Calculated properties

orthorhombic NiSi in Pnma, random distribution of interstitial carbon, 6.2 per 100 lattice sites, begun on the site that a learned potential chose / r²SCAN on PBEsol geometries (remark: the interstitials may not be on their most stable site; many defects may have changed form on relaxing; a cell changed shape, which a film might not allow) / change in energy per interstitial if begun instead on the site that a DFT search chose -0.04 eV